Calculated properties

At the BLYP level, BeCdO₂ [Pmn2₁] shows a ΔE_f of -1.8 eV per atom.